{"formula": "gallium diffusion in bulk face-centered cubic iridium", "xc": "DFT-r2SCAN", "remark": "this method missed its lab check", "activation energy for migration of the Ga–vacancy pair on Ir sites [eV]": 2.41}